According to HSE06 with r2SCAN's spin-orbit shift, CaFI on MoSTe has a computed lower sheet's gap of 1.49 eV and a computed upper sheet's gap of 5.25 eV.

At the r²SCAN level, the Os₃Ti/amorphous ZrO₂ interface (remark: a learned potential made the glass; this method failed a lab check: effective work function on HfO₂) shows an effective work function of 4.25 eV.

At the r2SCAN+rVV10 with HSE06 band edges level, Tl (0001) deposited on A-type sesquioxide-type La₂O₃ (0001) shows an electron barrier of 1.92 eV.

At the r2SCAN+rVV10 level, a PtO₂/phosphorene van der Waals heterostructure shows a binding energy of 18.6 meV/Å², a spacing of 3.01 Å and an interface dipole of 0.314 eV.

According to r2SCAN+rVV10, Si₃Ge (110) (P4̄m2) [diamond structure (100)] covered by MgSe (100) (Fm3̄m) has a shortest distance across of 2.48 Å and an interface dipole of -1.27 eV.

At the r2SCAN+rVV10 level, MgWO₄ (110) (P2/c) covered by HfS₃ (001) (P2₁/m) shows a work of separation of 0.346 J/m², a shortest distance across of 3.06 Å and an interface dipole of -0.595 eV.

According to r2SCAN+rVV10 with HSE06 band edges, Ag (001) deposited on M′-fergusonite-type YTaO₄ (1̄11) has an electron barrier of 1.69 eV.

At the HSE06 with r2SCAN's spin-orbit shift level, In2Se3-tet on Bi2Te2S shows a computed upper sheet's gap of 1.50 eV.

According to a dielectric-dependent hybrid + spin-orbit coupling, the β-Ga₂O₃–β-Al₀.₅In₀.₅GaO₃ heterointerface (substrate: β-Al₀.₅In₀.₅GaO₃(001)) (remark: this method failed a lab check: barrier for holes) has a hole barrier from the first layer into the second of -0.122 eV.

At the r2SCAN+rVV10 with HSE06 band edges level, Pm-3m TiRu(110) on C2/m SrBi2O4(100), fit 2 (remark: this method failed a lab check: a barrier's change between two metals on one substrate) shows an electron barrier of 0.309 eV and a hole barrier of 3.22 eV.

At the r²SCAN level, the (112) surface of MnAl3 [I4/mmm] (no spin) shows a work function of 4.42 eV.

According to r2SCAN+rVV10, WTeS on PtTeSe has a binding energy of 16.3 meV/Å², a spacing of 3.29 Å and an interface dipole of -0.0228 eV.

According to r2SCAN+rVV10, Mg (0001) deposited on orthorhombic perovskite-type LaScO₃ (100) (remark: this method failed a lab check: a work of adhesion's change between two substrates) has a work of separation of 1.00 J/m², a work of adhesion (at most twice the metal's surface energy) of 0.999 J/m² and a contact angle of 59.6 degrees.

According to r2SCAN+rVV10 with HSE06 band edges, P63/mmc Hf(10-11) on P21/c As2Se3(010) (remark: this method failed a lab check: a barrier's change between two metals on one substrate) has an electron barrier of 1.22 eV and a hole barrier of 0.748 eV.

According to r2SCAN+rVV10, Mo₂B (001) (I4/mcm) covered by MnPt (001) (P4/mmm) has a work of separation of 4.41 J/m², a shortest distance across of 2.64 Å and a contact potential of -0.321 eV.

At the r2SCAN+rVV10 level, Cu₃VSe₄ (100) (P4̄3m) covered by MoSi₂ (001) (I4/mmm) (remark: this method failed a lab check: work of separation) shows a work of separation of 1.01 J/m².